DFT results

crystal & method & result \\
\hline
Ag(110)/NaAlF4(010) junction & r2SCAN+rVV10 & shortest interfacial contact distance 2.70 Å; interface dipole 0.934 eV \\
phoenicochroite (basic lead chromate) & r2SCAN+rVV10 & r2SCAN+rVV10 work of adhesion Wad with Au(111) 0.51 J/m²; r2SCAN+rVV10 interfacial energy with Au(111) 1.13 J/m²; wetting ratio with the gold (111) surface calculated using r2SCAN with the rVV10 van der Waals correction 0.22 \\
Ca(OH)2/SnSe2 heterobilayer & r2SCAN+rVV10 with HSE06 band edges & CBM of Ca(OH)2 relative to SnSe2 3.99 eV \\
SnO/MoTe2 heterobilayer & r2SCAN+rVV10 with HSE06 band edges & CBM of SnO relative to MoTe2 1.52 eV \\
Hf3AlN(001)/Au(111) junction & r2SCAN+rVV10 & interfacial work of separation 3.35 J/m²; shortest interfacial contact distance 2.48 Å; contact potential difference Φ(Hf3AlN) − Φ(Au) -1.29 eV \\
YMg(110)/PdCoO2(01-12) junction & r2SCAN+rVV10 & interfacial work of separation 3.51 J/m²; shortest interfacial contact distance 1.93 Å; contact potential difference Φ(YMg) − Φ(PdCoO2) -1.27 eV \\
film of trigonal La2O3(0001) on In2Ge2O7(110) & r2SCAN+rVV10 with HSE06 band edges & VBM of La2O3 relative to In2Ge2O7 1.71 eV; CBM of La2O3 relative to In2Ge2O7 3.11 eV \\
PdS2 on SnSe & HSE06 with r2SCAN's spin-orbit shift & computed band gap of SnSe 1.51 eV; computed band gap of PdS2 2.21 eV \\